Simulation summary

hexagonal CdS, Fe(Cd), 1-in-18 replacement | PBEsol (remark: doubtful: the moment doesn't fit the electron count, so bands are partly filled on this k-mesh) | net spin moment of the cell: 4.23 μB | largest spin moment on one atom: 3.253 μB
Mo6 W1(001) surface (I4/mmm), 11.0 Å slab | r2SCAN | work function: 3.79 eV